First-principles data

* ZrVMo2N4 (P2/m), P2/m order with 22% unlike pairs: RPA@r2SCAN energy per atom referenced to the P2/m-ordered phase with 44% unlike pairs 10.47 meV/atom